Calculated properties

LDA predicts that the (100) facet of NiCoFe (I4mm) (3.7 Å film) has a work function of 4.34 eV.

r2SCAN gives a 2D form of Nb3TaC2S4 (remark: doubtful) a work function of 5.73 eV.

PBE+U predicts that the (110) facet of Ti2ZrN2O (I4mm) (8.7 Å film) has a work function of 2.18 eV.

LDA gives a sheet of CuSnS2 (P4mm) (5 layers) (remark: doubtful) a work function of 5.83 eV.

PBE gives a slab cut parallel to the (001) plane of TiSi2 (about 11 Å thick, with Ni for the outermost Ti) a work function of 4.36 eV.

PBE gives the (100) facet of NiCoIrSi6 (I4mm) (7.7 Å film) a work function of 4.81 eV.

PBEsol gives the (100) surface of Sn2CGe (Pmn21) (5.8 Å film) a work function of 4.42 eV.

PBE predicts that the (100) surface of LaCu2Ge2 (I4/mmm) (8.4 Å film) has a work function of 3.89 eV.

LDA predicts that the (100) facet of ordered Sc0.8In0.2N (C2/m) (18.4 Å film) has a work function of 3.27 eV.

PBEsol gives the (001) facet of orthorhombic CoTe2 (Pnnm) (9.8 Å film) a work function of 4.76 eV.

r2SCAN predicts that the (010) surface of Ru2Pt (Immm) (5.7 Å film) has a work function of 4.89 eV.

PBE gives the (11-20) facet of PbSiC2 (R3m) (8.5 Å film) a work function of 4.45 eV.